Simulation summary

PBEsol run on Pd4Ni4Ge5Si3 (Pm), Cu substituting for Ni (next to 5 Ge, 3 Ni, 1 Pd and 1 Si), 1 in 8 finished: substitution energy = 1.0 eV
optPBE-vdW run on tetragonal Co₂CaSi₂N (I4/mmm, #139), O substitutional on N, 1 of 5 replaced (remark: doubtful: it includes the strain energy of another functional's geometry) finished: substitution energy = -2.3 eV
optPBE-vdW run on metacinnabar (mercury sulfide), Ti substitutional on Hg, 1 of 27 replaced (remark: doubtful: it includes the strain energy of another functional's geometry) finished: substitution energy = -2.5 eV
r2SCAN+rVV10 run on tetragonal ordered TiPdNiIn₀.₅Al₀.₅ (P4̄m2, #115), Ag substitutional on Pd, 1 of 8 replaced finished: substitution energy = 1.5 eV
r2SCAN run on orthorhombic MgIrP (magnesium iridium phosphide) (Pnma, #62), Al substitutional on Mg, 1 of 8 replaced finished: substitution energy = 1.1 eV
HSE06 run on G-phase Al₁₂Mn, Ru substitutional on Mn, 1 of 4 replaced finished: substitution energy = -3.4 eV
HSE06 run on tetragonal ZrS (zirconium monosulfide) (I4₁md, #109), Mo substitutional on Zr, 1 of 18 replaced finished: substitution energy = 3.8 eV
PBEsol run on orthorhombic Pd-Al compound Pd₂Al (Pnma, #62), Zn substitutional on Al, 1 of 8 replaced finished: substitution energy = 1.1 eV
HSE06 run on hexagonal Pt-In compound Pt₅In (P6̄2m, #189), Ag substitutional on Pt (next to 2 In and 10 Pt), 1 of 30 replaced (remark: doubtful: it includes the strain energy of another functional's geometry) finished: substitution energy = 0.2 eV
r2SCAN+SOC run on tetragonal Nb-Au compound Nb₃Au₂ (I4/mmm, #139), Lu substitutional on Nb (next to 5 Au and 9 Nb), 1 of 15 replaced finished: substitution energy = -0.3 eV
GAM run on monoclinic Sc-Ni-Ga compound ScNiGa₄ (P2₁/m, #11), Pb substitutional on Ga (2-fold site), 1 of 16 replaced (remark: doubtful: it includes the strain energy of another functional's geometry) finished: substitution energy = 1.6 eV
PET-OMat-S (machine-learned potential) run on Zr5Co2Ga (I4/mcm), Al substituting for Ga, 1 in 4 finished: substitution energy = 0.4 eV
PBEsol run on ScAg2Sb (P4/mmm), Hf substituting for Sc, 1 in 8 finished: substitution energy = 0.9 eV
SevenNet-l3i5 (machine-learned potential) run on trigonal Au-Cu-Sn compound Au₃CuSn₄ (P3̄m1, #164), Sb substitutional on Sn (site 1 of 4), 1 of 24 replaced finished: substitution energy = 0.1 eV
HSE06 run on monoclinic indium niobate, Ag substitutional on Nb, 1 of 4 replaced (remark: doubtful: it includes the strain energy of another functional's geometry) finished: substitution energy = 13.9 eV
SOGGA run on triclinic HgTeO₃ (mercury(II) tellurite) (P1̄, #2), Ga substitutional on Hg (5-fold site), 1 of 8 replaced (remark: doubtful: it includes the strain energy of another functional's geometry) finished: substitution energy = -2.1 eV